Within r2SCAN+D3(BJ), CaF2 (Fm-3m) (+1% biaxial strain in the (110) plane) is found to have an energy relative to the unstrained structure of 1.281 meV atom⁻¹ and an average in-plane normal stress (+ tensile, − compressive) of 1.525 GPa.

Within GGA-PBEsol, ilmenite-type ZnSiO₃ (R3̄) (remark: without LO-TO splitting) is found to have a maximum zone-center phonon frequency (no LO-TO splitting) of 767 cm^-1.

TiAg₂Rb₂Se₄ (C222) was studied in HSE, where its theoretical band gap equals 2.2 eV.

Ag₂C (Fm3̄m) was studied in LDA, where its electronic DOS in a window of about ±0.4 eV centered on the Fermi energy equals 0.544 states/eV per atom.